Formula	Symmetry	Functional	Average DOS within approximately ±0.2 eV of the Fermi level [states/eV per atom]
Pb2LaS3	P-3m1	r²SCAN	0.571